Simulation summary

Q: What does r²SCAN give for a (111)-oriented surface of Ge (film thickness: 16.6 Å, termination: H)?
A: The electron affinity (EA) is 4.1 eV.

Task: estimate the PBEsol result for the (11-20) surface of Ge5C (space group P3m1) (7.5 Å film).
Answer: electron affinity (EA) 4.5 eV